Computed values

* TlBa6Ag3Te14(10-11) surface (space group P63/mcm, #193): r2SCAN+rVV10 (remark: perhaps lowered by a distortion) surface energy 0.54 J/m2
* PtGeS (space group P213, #198): HSE06 with spin-orbit coupling where it matters, at 300 K density-of-states mass of the electrons in HSE06 4.66 mₑ
* Ba3Ti3O8 (space group P-1): r2SCAN+U with the gap of HSE06, with independent particles film's extinction coefficient k at 365 nm 0.11, film's refractive index n at 365 nm 2.08
* LTON(121) surface (space group I212121, #24): r²SCAN surface energy 1.35 J/m2